Simulation summary

At the PET-OMat-S (machine-learned potential) level, TiBiFe2O6 (No. 146) shows a lowest q = 0 optical phonon frequency ν_opt (minus sign if imaginary) of 110.2 cm-1.